Computed values

C7H10N2O2 [P-1] / r2SCAN+rVV10 / mean Bader basin volume (C) 8.6 Å³ / mean Bader basin volume (H) 6.0 Å³ / mean Bader basin volume (O) 15.7 Å³ / mean Bader basin volume (N) 16.3 Å³
orthorhombic IrCoHf [Imma] / DFT (r2SCAN) / reflectance (450 nm) 60 % / reflectance (550 nm) 60 % / reflectance (633 nm) 61 % / reflectance (650 nm) 61 %
cubic Pb2NaIO6 [Fm-3m] / DFT (r2SCAN) / highest NQR line (O) 2.19 MHz
monoclinic Ga2AgBa8 [C2/m] / DFT (r2SCAN) / volume 44.5 Å³/atom